DFT results

diamond cubic Si, interstitial Re atom, spin magnetic moments of 0 and 1 μB in charge states +1 and 0, respectively by r2SCAN + one-dimensional multiphonon theory with HSE06 coupling (remark: from an extrapolated curve; other routes probably dominate; such values missed their lab check badly, and real capture can be far faster) -> electron trapping cross-section at 300 K, direct multiphonon mechanism, trap charge +1 before capture 8.7e-20 cm²
reaction Ru(C6H6)(chd)(g) + 3 [Al(N(CH3)2)3]2(g) → RuAl6(s) + chd(g) + C6H6(g) + 17/2 HN(CH3)2(g) + 19/2 CH3NCH2(g) + 1/2 H2(g), chd: 1,3-cyclohexadiene by RPBE//rev-vdW-DF2 (remark: this method missed its lab check, putting depositions too far uphill) -> ΔE_rxn (electronic) 10.69 eV, reaction free energy at 200 °C with each gas at 1 bar -3.90 eV, reaction free energy at 300 °C with each gas at 1 bar -6.68 eV, reaction free energy at 400 °C with each gas at 1 bar -9.44 eV
amorphous Al₂O₃ film on amorphous InGaZnO₄, Al atom (bonded to 4 O at 1.72 to 1.77 Å; 5.5 Å into the amorphous Al2O3 from the interface) in a stack by hybrid DFT (HSE06) (remark: one small model of the interface) -> q_IAO(Al) in the ground state 1.38 e
bare Pt(111), reaction Ru(C6H6)(chd) → C12H13Ru* + H* (by C-H scission; Ru(C6H6)(chd) = (benzene)(1,3-cyclohexadiene)ruthenium), 1.07 nm² cell by rev-vdW-DF2//r2SCAN+rVV10 (remark: r2SCAN+rVV10 missed its lab check on barriers; its electronic state is in doubt; the saddle may be that of another motion) -> transition-state energy relative to the separated reactants -0.82 eV